First-principles data

[MACE-MPA-0 (machine-learned potential)] HfNb₂CN₂ [I4mm, tetragonal]: lowest q = 0 optical phonon frequency ν_opt (minus sign if imaginary) = 89.43 cm-1
[PET-OMat-S (machine-learned potential)] CaNiPb intermetallic [P4/nmm, tetragonal]: lowest q = 0 optical phonon frequency ν_opt (minus sign if imaginary) = 15.56 cm-1
[LDA] cupric oxide [P4₂/mmc, tetragonal], uniaxial strain ∥ [100]: -2.4%, transverse dimensions constant: lowest q = 0 optical phonon frequency ν_opt (minus sign if imaginary) = 176.8 cm-1
[r²SCAN+D4] K3RbBr4 [Cmmm], on the lattice of K3RbCl4: lowest q = 0 optical phonon frequency ν_opt (minus sign if imaginary) = 29.19 cm-1, mean high-frequency relative permittivity = 2.627, polarization-averaged long-wavelength refractive index = 1.621
[PET-OMat-S (machine-learned potential)] hafnium tantalum carbide (Hf₃TaC₄) [Pmmm, orthorhombic]: lowest q = 0 optical phonon frequency ν_opt (minus sign if imaginary) = 106.2 cm-1
[GGA-PBEsol] Ca₃SSe₂ [P3̄m1, trigonal]: lowest q = 0 optical phonon frequency ν_opt (minus sign if imaginary) = 98.81 cm-1, mean high-frequency relative permittivity = 5.654, polarization-averaged long-wavelength refractive index = 2.378, birefringence n_∥ − n_⊥ relative to the optic axis = -0.005
[GFN1-xTB (tight binding)] Ge₃C [P3̄m1, trigonal]: lowest q = 0 optical phonon frequency ν_opt (minus sign if imaginary) = 41.56 cm-1
[r²SCAN] Pb₂CdSe₂Te [P3m1, trigonal]: lowest q = 0 optical phonon frequency ν_opt (minus sign if imaginary) = 40.99 cm-1